Rh2Ni2ZrHf2As4 in Pm / r2SCAN / resistivity times mean free path along worst axis 54.3 ×10⁻¹⁶ Ω m²
InNiBa2 in Cm / r2SCAN+rVV10 / resistivity times mean free path along worst axis 57.9 ×10⁻¹⁶ Ω m²